With PBE, we obtain for AgInBi [Imm2] (+2% [010] uniaxial strain, lateral dimensions fixed) a N(E) within ~0.2 eV of E_F of 0.432 states/eV per atom and an average Fermi velocity of 9.366 10⁵ m/s. Calculations on ZnGeN₂ (zinc germanium nitride) [P6̄m2] (at the lattice parameters of ZnSiN₂) with LDA yield a N(E) within ~0.2 eV of E_F of 0.262 states/eV per atom and an average Fermi velocity of 4.880 10⁵ m/s. Calculations on HfZrV₂Si₄ [Pm] with PBE yield a N(E) within ~0.2 eV of E_F of 0.669 states/eV per atom. Calculations on SiSb [P6̄m2] with PBE yield a N(E) within ~0.2 eV of E_F of 0.511 states/eV per atom and an average Fermi velocity of 12.46 10⁵ m/s.